1. wurtzite GaN (P63mc), Mn on Ga's site next to Zn on Ga's site, charge -1, spin 2, about Cs symmetry, nucleus: N with 1 Mn at 1.89 Å, 2 Ga at 1.91 Å and 1 Zn at 2.09 Å, 1.89 Å from the atom with the most spin: HSE06 smallest-magnitude principal value of the ¹⁴N hyperfine tensor 0.16 MHz, ¹⁴N HFC principal value A_ii (second largest in magnitude) 0.95 MHz, ¹⁴N HFC tensor principal value of greatest magnitude -5.77 MHz, core-polarization contribution to the ¹⁴N isotropic hyperfine coupling constant 1.39 MHz
2. zinc-blende BN, vacancy–H defect pair (V_{B}–H_{i}), charge -1, spin 1/2, about Cs symmetry, nucleus: N with 3 B at 1.48 to 1.50 Å, 2.77 Å from the atom with the most spin, mean of 2 alike: HSE06 smallest-magnitude principal value of the ¹⁴N hyperfine tensor 4.92 MHz, ¹⁴N HFC principal value A_ii (second largest in magnitude) 4.96 MHz, ¹⁴N HFC tensor principal value of greatest magnitude 18.0 MHz, core-polarization contribution to the ¹⁴N isotropic hyperfine coupling constant -4.08 MHz
3. wurtzite AlN, Ge–Li defect pair (GeAl–LiAl), charge +1, spin 1, about C1 symmetry, nucleus: N with 3 Al at 1.89 to 1.90 Å and 1 Li at 2.30 Å, 3.45 Å from the atom with the most spin: HSE06 (remark: the ground state is unsure) smallest-magnitude principal value of the ¹⁴N hyperfine tensor -6.58 MHz, ¹⁴N HFC principal value A_ii (second largest in magnitude) -7.00 MHz, ¹⁴N HFC tensor principal value of greatest magnitude 44.5 MHz, core-polarization contribution to the ¹⁴N isotropic hyperfine coupling constant -17.0 MHz